DFT results

Task: estimate the r2SCAN+rVV10 result for Rb3LaP2S8 (space group P21).
Answer: 4p orbital population per Rb atom (occupied states) 6.0, occupied Rb 4p band center relative to the valence band maximum -10.23 eV, 5d orbital population per La atom (occupied states) 1.7, 4f orbital population per La atom (occupied states) 0.2, occupied La 4f band center relative to the valence band maximum -1.48 eV and 3p orbital population per P atom (occupied states) 2.8

Q: What does r2SCAN+U give for thallium silver neptunium chloride (TlAgNpCl6) (space group P-31c)?
A: The 6s orbital population per Tl atom (occupied states) is 2.0, the occupied Tl 6s band center relative to the valence band maximum is -3.40 eV, the 6p orbital population per Tl atom (occupied states) is 0.6, the 4d orbital population per Ag atom (occupied states) is 9.9, the occupied Ag 4d band center relative to the valence band maximum is -1.56 eV and the 6d orbital population per Np atom (occupied states) is 2.1.

Q: What does DFT (r2SCAN) give for the La-Pd-Ga compound LaPd3Ga2 (space group P6/mmm)?
A: The 5d orbital population per La atom (occupied states) is 2.0, the occupied La 5d band center relative to the Fermi level is -2.87 eV, the 4f orbital population per La atom (occupied states) is 0.2, the occupied La 4f band center relative to the Fermi level is -2.28 eV, the 4d orbital population per Pd atom (occupied states) is 9.2 and the occupied Pd 4d band center relative to the Fermi level is -3.67 eV.

Q: What does DFT (r2SCAN) give for the Pd-Cu-Sn compound PdCu6Sn (space group P-6m2)?
A: The 4d orbital population per Pd atom (occupied states) is 9.5, the occupied Pd 4d band center relative to the Fermi level is -2.87 eV, the 3d orbital population per Cu atom (occupied states) is 9.8, the occupied Cu 3d band center relative to the Fermi level is -3.06 eV, the 5s orbital population per Sn atom (occupied states) is 1.5 and the occupied Sn 5s band center relative to the Fermi level is -8.18 eV.

Task: estimate the DFT (r2SCAN) result for protactinium ruthenium boride (PaRuB4) (space group Cmmm).
Answer: 6d orbital population per Pa atom (occupied states) 2.8, occupied Pa 6d band center relative to the Fermi level -4.78 eV, 5f orbital population per Pa atom (occupied states) 1.7, occupied Pa 5f band center relative to the Fermi level -1.95 eV, 4d orbital population per Ru atom (occupied states) 6.9 and occupied Ru 4d band center relative to the Fermi level -3.60 eV

Task: estimate the DFT (r2SCAN) result for lanthanum nickel aluminum phosphide (La2Ni4AlP3) (space group P-4m2).
Answer: 5d orbital population per La atom (occupied states) 2.4, occupied La 5d band center relative to the Fermi level -3.12 eV, 4f orbital population per La atom (occupied states) 0.2, occupied La 4f band center relative to the Fermi level -2.11 eV, 3d orbital population per Ni atom (occupied states) 8.9 and occupied Ni 3d band center relative to the Fermi level -2.15 eV

Task: estimate the r2SCAN+rVV10 result for YbTe (space group Fm-3m).
Answer: 5d orbital population per Yb atom (occupied states) 1.7, 4f orbital population per Yb atom (occupied states) 13.9, occupied Yb 4f band center relative to the Fermi level -0.23 eV, 5s orbital population per Te atom (occupied states) 1.5, occupied Te 5s band center relative to the Fermi level -12.15 eV and 5p orbital population per Te atom (occupied states) 4.5

Task: estimate the r2SCAN+rVV10 result for yttrium platinum telluride (Y3PtTe) (space group P21/m).
Answer: 4d orbital population per Y atom (occupied states) 2.1, occupied Y 4d band center relative to the Fermi level -2.29 eV, 5d orbital population per Pt atom (occupied states) 8.9, occupied Pt 5d band center relative to the Fermi level -3.89 eV, 5s orbital population per Te atom (occupied states) 1.7 and occupied Te 5s band center relative to the Fermi level -12.40 eV

Task: estimate the DFT (r2SCAN) result for yttrium rhodium germanide (Y2Rh2Ge) (space group C2/c).
Answer: 4p orbital population per Ge atom (occupied states) 2.9 and occupied Ge 4p band center relative to the Fermi level -3.40 eV

Q: What does r2SCAN+rVV10 give for C11H14N2O4 (space group P-1)?
A: The 2p orbital population per C atom (occupied states) is 2.8, the occupied C 2p band center relative to the valence band maximum is -4.74 eV, the 1s orbital population per H atom (occupied states) is 0.6, the occupied H 1s band center relative to the valence band maximum is -4.99 eV, the 2p orbital population per O atom (occupied states) is 4.5 and the occupied O 2p band center relative to the valence band maximum is -4.52 eV.

Q: What does r2SCAN+rVV10 give for europium yttrium selenide (EuY2Se4) (space group Pnma)?
A: The 5d orbital population per Eu atom (occupied states) is 1.3, the 4f orbital population per Eu atom (occupied states) is 6.9, the occupied Eu 4f band center relative to the valence band maximum is -0.06 eV, the 4d orbital population per Y atom (occupied states) is 1.8, the 4p orbital population per Se atom (occupied states) is 4.7 and the occupied Se 4p band center relative to the valence band maximum is -3.48 eV.

Task: estimate the r2SCAN+U result for Mn3Cr3Te2O16 (space group P1).
Answer: 3d orbital population per Mn atom (occupied states) 4.8, occupied Mn 3d band center relative to the valence band maximum -4.74 eV, 3d orbital population per Cr atom (occupied states) 4.1, occupied Cr 3d band center relative to the valence band maximum -2.71 eV, 5s orbital population per Te atom (occupied states) 0.7 and occupied Te 5s band center relative to the valence band maximum -11.23 eV